Calculated properties

[rSCAN] InScN2 [P3m1, #156] (remark: doubtful: it includes the strain energy of another functional's geometry): E_form = -0.99 eV/atom